Calculated properties

LAK on r2SCAN geometries gives a Zn atom (bonded to 4 O; 3.85 Å from the defect) at an O vacancy holding two H (charge +2; as one H on metal and a hydroxyl; the missing O was bonded to 3 In and 1 Ga; nearest metals Ga at 1.8 Å, In at 2.3 Å, In at 2.3 Å, In at 2.3 Å and In at 3.5 Å) in amorphous indium gallium zinc oxide with an atomic ratio of In:Ga:Zn = 5:1:3 (remark: such values missed their lab check; a learned potential made the glass) a C_Q(⁶⁷Zn) of 26.7 MHz.